Relaxed structures from a DFT study of Mg on Si's site at the Si core of the Lomer edge dislocation in SiC (F-43m)

They can include metastable forms and reference structures, such as a clean host or a free molecule. Learned potentials proposed many of the starting structures, and made any amorphous part.

The defect in the dipole's cell (C280MgSi279), relaxed in r2SCAN:
560
Lattice="15.3561 -15.482 -1.5404 15.3562 15.482 1.5401 0 0 12.3218" pbc="T T T"
Si 15.316 -13.823 -0.001
C 13.917 -12.657 0
C 16.969 -12.725 0
Si 15.749 -9.402 0.001
Si 18.825 -9.436 0.004
Si 12.739 -9.329 0
Si 9.728 -9.213 0
C 14.278 -8.271 0.001
C 17.312 -8.301 0.003
C 20.43 -8.343 0.003
C 8.188 -8.2 -0.001
C 11.273 -8.217 0
Si 6.656 -5.156 0
Si 9.728 -5.187 0.01
Si 12.745 -5.096 0.009
Si 15.744 -5.005 0.006
Si 18.826 -4.95 0.001
Si 21.97 -4.875 0
Si 25.126 -4.874 0
C 8.216 -4.192 0.005
C 5.176 -4.067 0.006
C 11.206 -4.087 0.018
C 14.177 -3.93 0.013
C 17.218 -3.865 0.002
C 20.341 -3.789 0
C 26.752 -3.788 0
C 23.546 -3.688 0
Si 7.024 -1.052 0.016
Si 9.325 -1.026 0.02
Si 4.182 -0.678 -0.002
Si 12.186 -0.673 0.008
Si 1.132 -0.583 -0.001
Si 15.247 -0.587 0.003
Si 18.353 -0.517 0.001
Si 28.737 -0.516 0
Si 21.549 -0.365 0
Si 25.54 -0.364 0
C 15.069 -14.908 1.54
Si 14.076 -11.571 1.54
Si 17.125 -11.634 1.54
C 18.759 -10.555 1.54
C 15.665 -10.493 1.54
C 12.679 -10.382 1.539
Si 8.186 -7.191 1.542
Si 11.276 -7.204 1.544
Si 14.291 -7.208 1.543
Si 17.327 -7.194 1.542
Si 20.435 -7.196 1.541
Si 23.546 -7.197 1.54
C 6.645 -6.179 1.54
C 9.742 -6.197 1.547
C 12.782 -6.133 1.546
C 15.79 -6.089 1.544
C 18.867 -6.071 1.541
C 21.989 -6.028 1.54
Si 8.186 -3.178 1.541
Si 5.255 -3.019 1.541
Si 11.121 -3.025 1.547
Si 14.04 -2.828 1.543
Si 17.096 -2.761 1.541
Si 20.257 -2.665 1.54
Si 26.837 -2.664 1.54
Si 23.548 -2.534 1.54
C 9.608 -2.052 1.542
C 3.933 -1.759 1.541
C 12.44 -1.763 1.539
C 15.46 -1.674 1.54
C 18.555 -1.612 1.54
C 28.532 -1.611 1.54
C 21.769 -1.479 1.54
C 25.318 -1.48 1.54
Si 6.223 1.438 1.538
Si 10.13 1.446 1.546
Si 3.049 1.597 1.54
Si 13.318 1.6 1.542
Si 16.412 1.662 1.541
Si 19.435 1.757 1.54
Si 27.65 1.755 1.54
Si 22.253 2.084 1.54
Si 24.831 2.083 1.54
C 8.186 2.424 1.541
C 4.776 2.666 1.543
C 11.589 2.659 1.541
C 14.755 2.754 1.539
C 17.81 2.827 1.54
C 20.698 3.045 1.54
C 26.386 3.043 1.54
C 23.542 3.319 1.54
Si 6.619 5.96 1.545
Si 9.753 5.959 1.543
Si 12.901 6.044 1.54
Si 15.981 6.084 1.539
Si 18.993 6.163 1.539
Si 22 6.272 1.54
C 8.187 7.122 1.542
C 11.301 7.137 1.541
C 14.416 7.177 1.539
C 17.453 7.215 1.538
C 20.461 7.274 1.539
Si 19 10.409 1.542
Si 12.917 10.538 1.54
Si 16.006 10.496 1.539
C 14.521 11.624 1.54
C 17.572 11.577 1.539
C 6.776 -2.047 1.563
Si 15.316 -13.823 3.081
C 13.917 -12.657 3.08
C 16.969 -12.725 3.08
Si 15.75 -9.403 3.08
Si 18.825 -9.436 3.077
Si 12.741 -9.332 3.08
Si 9.728 -9.216 3.081
C 14.279 -8.275 3.08
C 17.313 -8.303 3.078
C 20.43 -8.343 3.078
C 8.186 -8.205 3.081
C 11.275 -8.224 3.08
Si 6.65 -5.164 3.08
Si 9.725 -5.175 3.08
Si 12.735 -5.083 3.081
Si 15.732 -4.994 3.081
Si 18.821 -4.947 3.081
Si 21.968 -4.874 3.08
Si 25.125 -4.874 3.08
C 8.194 -4.185 3.081
C 5.179 -4.064 3.081
C 11.199 -4.07 3.08
C 14.161 -3.912 3.081
C 17.212 -3.861 3.081
C 20.338 -3.788 3.081
C 26.751 -3.788 3.08
C 23.545 -3.688 3.08
Si 7.034 -1.039 3.08
Si 9.332 -1.04 3.08
Si 4.179 -0.679 3.08
Si 12.188 -0.677 3.081
Si 1.13 -0.584 3.081
Si 15.245 -0.584 3.081
Si 18.352 -0.516 3.081
Si 28.737 -0.516 3.08
Si 21.549 -0.364 3.08
Si 25.539 -0.364 3.08
C 5.898 0.383 3.08
C 10.475 0.379 3.081
C 2.801 0.516 3.08
C 13.57 0.512 3.08
C 16.658 0.574 3.081
C 19.757 0.672 3.08
C 27.327 0.67 3.08
C 22.723 1.067 3.08
C 24.361 1.066 3.08
Si 8.185 3.588 3.08
Si 4.906 3.767 3.08
Si 11.463 3.77 3.08
Si 14.603 3.851 3.08
Si 17.654 3.917 3.08
Si 20.606 4.098 3.08
Si 26.478 4.094 3.08
Si 23.542 4.284 3.08
C 6.595 4.794 3.08
C 9.778 4.794 3.08
C 12.968 4.924 3.08
C 16.063 4.989 3.08
C 19.051 5.106 3.08
C 22.011 5.265 3.08
C 25.074 5.263 3.08
Si 11.3 8.287 3.08
Si 14.408 8.291 3.08
Si 17.443 8.283 3.081
Si 20.459 8.296 3.08
C 12.867 9.411 3.08
C 15.944 9.399 3.08
C 18.951 9.358 3.082
C 9.745 9.454 3.081
Si 14.641 12.725 3.08
Si 17.696 12.66 3.08
C 16.271 13.812 3.08
C 15.069 -14.908 4.621
Si 14.074 -11.571 4.621
Si 17.123 -11.632 4.62
C 15.663 -10.492 4.62
C 18.751 -10.546 4.613
C 12.678 -10.382 4.621
Si 8.186 -7.191 4.619
Si 11.276 -7.204 4.617
Si 14.292 -7.208 4.618
Si 17.328 -7.197 4.618
Si 20.436 -7.199 4.619
Si 23.545 -7.199 4.619
C 6.645 -6.179 4.622
C 9.742 -6.197 4.614
C 12.782 -6.134 4.615
C 15.791 -6.091 4.616
C 18.867 -6.073 4.619
C 21.989 -6.029 4.62
Si 8.186 -3.178 4.62
Si 5.255 -3.019 4.62
Si 11.121 -3.025 4.614
Si 14.04 -2.828 4.618
Si 17.096 -2.761 4.62
Si 20.257 -2.665 4.621
Si 26.836 -2.664 4.621
Si 23.548 -2.534 4.621
C 9.608 -2.052 4.619
C 6.776 -2.047 4.598
C 3.933 -1.759 4.62
C 12.44 -1.763 4.622
C 15.46 -1.674 4.621
C 18.555 -1.612 4.621
C 28.532 -1.611 4.621
C 21.769 -1.479 4.621
C 25.318 -1.48 4.621
Si 6.223 1.438 4.622
Si 10.13 1.446 4.615
Si 3.049 1.597 4.622
Si 13.318 1.6 4.619
Si 16.412 1.662 4.62
Si 19.435 1.758 4.62
Si 27.65 1.755 4.621
Si 22.253 2.084 4.62
Si 24.831 2.083 4.621
C 8.186 2.424 4.62
C 4.776 2.666 4.618
C 11.589 2.659 4.62
C 14.755 2.754 4.622
C 17.81 2.827 4.621
C 20.698 3.046 4.621
C 26.386 3.044 4.621
C 23.542 3.32 4.621
Si 6.619 5.96 4.616
Si 9.753 5.959 4.618
Si 12.9 6.043 4.621
Si 15.98 6.083 4.622
Si 18.992 6.162 4.621
Si 21.999 6.27 4.621
C 8.187 7.122 4.619
C 11.3 7.137 4.62
C 14.416 7.177 4.622
C 17.45 7.212 4.621
C 20.46 7.272 4.621
Si 18.998 10.407 4.621
Si 12.916 10.538 4.621
Si 16.003 10.494 4.621
C 14.52 11.623 4.621
C 17.569 11.574 4.621
C 11.206 -4.087 6.143
C 14.177 -3.931 6.147
Si 7.024 -1.052 6.144
Si 9.325 -1.026 6.141
Si 8.167 3.613 6.147
Si 15.314 -13.823 6.162
C 13.914 -12.657 6.161
C 16.963 -12.723 6.16
Si 15.749 -9.403 6.16
Si 18.825 -9.439 6.159
Si 12.739 -9.329 6.161
Si 9.727 -9.213 6.161
C 14.278 -8.272 6.16
C 17.312 -8.304 6.159
C 20.429 -8.345 6.16
C 8.187 -8.2 6.162
C 11.273 -8.217 6.161
Si 6.656 -5.156 6.161
Si 9.728 -5.188 6.15
Si 12.745 -5.096 6.152
Si 15.744 -5.006 6.154
Si 18.826 -4.951 6.16
Si 21.97 -4.876 6.16
Si 25.126 -4.875 6.161
C 8.216 -4.192 6.156
C 5.176 -4.067 6.155
C 17.219 -3.866 6.159
C 20.341 -3.789 6.16
C 26.752 -3.788 6.161
C 23.546 -3.689 6.161
Si 4.182 -0.678 6.164
Si 12.186 -0.673 6.154
Si 1.132 -0.583 6.162
Si 15.247 -0.587 6.158
Si 18.353 -0.517 6.16
Si 28.737 -0.516 6.161
Si 21.549 -0.365 6.161
Si 25.539 -0.364 6.161
C 5.891 0.382 6.154
C 10.46 0.393 6.171
C 2.8 0.516 6.16
C 13.565 0.51 6.163
C 16.656 0.574 6.162
C 19.756 0.672 6.161
C 27.327 0.67 6.161
C 22.723 1.067 6.161
C 24.36 1.066 6.161
Si 4.895 3.781 6.151
Si 11.453 3.768 6.159
Si 14.597 3.848 6.163
Si 17.652 3.917 6.161
Si 20.605 4.098 6.161
Si 26.477 4.094 6.161
Si 23.541 4.284 6.161
C 6.586 4.806 6.152
C 9.773 4.801 6.156
C 12.962 4.92 6.163
C 16.059 4.987 6.164
C 19.049 5.105 6.162
C 22.01 5.265 6.162
C 25.073 5.263 6.162
Si 11.299 8.286 6.161
Si 14.407 8.291 6.162
Si 17.443 8.284 6.161
Si 20.459 8.296 6.162
C 12.866 9.411 6.161
C 15.944 9.399 6.162
C 18.951 9.358 6.16
C 9.744 9.453 6.161
Si 14.641 12.725 6.161
Si 17.696 12.66 6.162
C 16.271 13.812 6.161
C 6.801 -2.091 7.587
Si 9.997 1.525 7.647
C 15.067 -14.909 7.701
Si 14.073 -11.57 7.701
Si 17.121 -11.633 7.701
C 18.752 -10.551 7.701
C 15.662 -10.491 7.701
C 12.677 -10.38 7.701
Si 8.186 -7.187 7.701
Si 11.274 -7.199 7.701
Si 14.292 -7.208 7.7
Si 17.33 -7.198 7.7
Si 20.436 -7.201 7.701
Si 23.545 -7.2 7.701
C 6.646 -6.174 7.702
C 9.74 -6.187 7.701
C 12.783 -6.13 7.698
C 15.793 -6.091 7.699
C 18.869 -6.075 7.7
C 21.989 -6.03 7.701
Si 8.181 -3.172 7.696
Si 11.15 -3.077 7.675
Si 5.281 -2.999 7.693
Si 14.085 -2.873 7.685
Si 17.111 -2.77 7.699
Si 20.262 -2.667 7.701
Si 26.838 -2.664 7.701
Si 23.55 -2.535 7.701
C 9.64 -2.052 7.684
C 12.485 -1.823 7.665
C 3.945 -1.75 7.704
C 15.473 -1.685 7.697
C 18.561 -1.614 7.701
C 28.533 -1.611 7.701
C 21.772 -1.48 7.701
C 25.319 -1.48 7.701
Si 6.171 1.441 7.71
Si 3.044 1.601 7.703
Si 13.285 1.597 7.692
Si 16.402 1.662 7.699
Si 19.432 1.757 7.701
Si 27.648 1.755 7.701
Si 22.251 2.084 7.701
Si 24.83 2.083 7.701
C 8.167 2.469 7.678
C 11.551 2.648 7.706
C 4.756 2.695 7.679
C 14.734 2.746 7.705
C 17.803 2.826 7.702
C 20.695 3.045 7.701
C 26.384 3.043 7.701
C 23.54 3.319 7.701
Si 6.617 5.957 7.699
Si 9.75 5.96 7.699
Si 12.898 6.043 7.702
Si 15.979 6.084 7.703
Si 18.992 6.163 7.702
Si 21.999 6.272 7.702
C 8.185 7.122 7.7
C 11.298 7.137 7.701
C 14.414 7.177 7.702
C 17.452 7.215 7.703
C 20.46 7.273 7.703
Si 19 10.409 7.699
Si 12.916 10.538 7.701
Si 16.006 10.496 7.702
C 14.521 11.624 7.702
C 17.572 11.577 7.703
Si 15.314 -13.823 9.241
C 13.914 -12.656 9.241
C 16.963 -12.723 9.242
Si 15.749 -9.402 9.242
Si 18.825 -9.439 9.243
Si 12.739 -9.328 9.241
Si 9.727 -9.213 9.241
C 14.278 -8.271 9.241
C 17.313 -8.303 9.242
C 20.429 -8.345 9.242
C 8.188 -8.2 9.241
C 11.273 -8.216 9.241
Si 6.654 -5.15 9.241
Si 9.722 -5.175 9.241
Si 12.747 -5.096 9.241
Si 15.747 -5.008 9.241
Si 18.828 -4.952 9.241
Si 21.971 -4.876 9.241
Si 25.127 -4.875 9.241
C 8.203 -4.17 9.241
C 11.208 -4.077 9.241
C 5.192 -4.046 9.241
C 14.179 -3.929 9.241
C 17.221 -3.867 9.241
C 20.342 -3.79 9.241
C 26.753 -3.788 9.241
C 23.547 -3.689 9.241
Si 9.803 -1.16 9.241
Mg 7.138 -0.954 9.241
Si 12.402 -0.876 9.242
Si 1.136 -0.579 9.242
Si 4.223 -0.647 9.242
Si 15.279 -0.612 9.241
Si 18.359 -0.521 9.241
Si 28.738 -0.515 9.241
Si 21.551 -0.366 9.241
Si 25.539 -0.364 9.241
C 2.795 0.513 9.242
C 5.796 0.507 9.242
C 13.531 0.512 9.242
C 10.003 0.565 9.242
C 16.654 0.576 9.241
C 19.755 0.673 9.241
C 27.326 0.67 9.241
C 22.722 1.067 9.241
C 24.36 1.066 9.241
Si 8.172 3.61 9.242
Si 4.894 3.769 9.241
Si 11.443 3.769 9.242
Si 14.591 3.849 9.242
Si 17.649 3.917 9.242
Si 20.604 4.098 9.242
Si 26.477 4.095 9.241
Si 23.54 4.285 9.242
C 6.587 4.799 9.241
C 9.77 4.803 9.242
C 12.957 4.919 9.242
C 16.056 4.986 9.242
C 19.048 5.104 9.242
C 22.01 5.266 9.242
C 25.073 5.264 9.242
Si 11.299 8.286 9.242
Si 14.408 8.292 9.242
Si 17.447 8.289 9.243
Si 20.461 8.299 9.242
C 12.867 9.411 9.242
C 15.946 9.401 9.242
C 18.956 9.365 9.243
C 9.745 9.452 9.241
Si 14.645 12.727 9.242
Si 17.71 12.669 9.244
C 16.275 13.813 9.242
C 15.069 -14.908 10.781
Si 14.074 -11.57 10.781
Si 17.122 -11.632 10.783
C 15.663 -10.491 10.782
C 18.751 -10.545 10.789
C 12.677 -10.381 10.782
Si 8.186 -7.187 10.781
Si 11.274 -7.199 10.782
Si 14.292 -7.208 10.783
Si 17.33 -7.198 10.783
Si 20.437 -7.2 10.783
Si 23.545 -7.199 10.783
C 6.646 -6.174 10.78
C 9.74 -6.187 10.782
C 12.783 -6.13 10.784
C 15.793 -6.091 10.784
C 18.869 -6.074 10.782
C 21.99 -6.029 10.782
Si 8.181 -3.172 10.787
Si 11.15 -3.077 10.807
Si 5.281 -2.999 10.79
Si 14.084 -2.873 10.798
Si 17.111 -2.77 10.784
Si 20.262 -2.667 10.782
Si 26.838 -2.664 10.781
Si 23.55 -2.535 10.781
C 9.64 -2.052 10.799
C 3.945 -1.75 10.779
C 12.484 -1.823 10.818
C 15.473 -1.685 10.786
C 18.561 -1.614 10.782
C 28.534 -1.611 10.781
C 21.772 -1.48 10.781
C 25.319 -1.48 10.781
Si 6.171 1.441 10.773
Si 9.997 1.524 10.837
Si 3.044 1.601 10.78
Si 13.285 1.597 10.791
Si 16.402 1.661 10.784
Si 19.432 1.757 10.782
Si 27.648 1.755 10.781
Si 22.251 2.084 10.782
Si 24.83 2.083 10.781
C 8.168 2.469 10.805
C 11.551 2.648 10.777
C 4.756 2.695 10.804
C 14.735 2.746 10.778
C 17.803 2.826 10.781
C 20.695 3.045 10.782
C 26.384 3.044 10.781
C 23.54 3.319 10.781
Si 6.617 5.957 10.784
Si 9.75 5.96 10.784
Si 12.898 6.043 10.781
Si 15.98 6.085 10.781
Si 18.992 6.163 10.781
Si 22 6.273 10.781
C 8.185 7.121 10.783
C 11.299 7.137 10.782
C 14.415 7.177 10.781
C 17.452 7.215 10.781
C 20.461 7.274 10.781
Si 19.011 10.422 10.782
Si 12.918 10.538 10.782
Si 16.01 10.498 10.782
C 14.523 11.624 10.782
C 17.576 11.58 10.782
C 6.8 -2.091 10.895
C 5.891 0.382 12.329
C 10.46 0.393 12.312
C 2.8 0.516 12.323
C 13.565 0.51 12.32
C 16.656 0.573 12.321
C 19.756 0.672 12.322
C 27.327 0.67 12.322
C 22.723 1.067 12.322
C 24.361 1.066 12.322
Si 8.167 3.613 12.336
Si 4.895 3.781 12.332
Si 11.454 3.768 12.324
Si 14.597 3.848 12.32
Si 17.652 3.917 12.322
Si 20.606 4.098 12.322
Si 26.477 4.095 12.321
Si 23.541 4.285 12.322
C 6.586 4.806 12.331
C 9.773 4.801 12.327
C 12.963 4.92 12.32
C 16.059 4.987 12.32
C 19.05 5.105 12.321
C 22.011 5.266 12.321
C 25.073 5.264 12.321
Si 11.3 8.286 12.322
Si 14.409 8.292 12.321
Si 17.447 8.288 12.32
Si 20.462 8.299 12.321
C 12.868 9.411 12.322
C 15.946 9.401 12.321
C 18.957 9.365 12.32
C 9.745 9.453 12.322
Si 14.646 12.727 12.322
Si 17.71 12.669 12.32
C 16.275 13.813 12.321
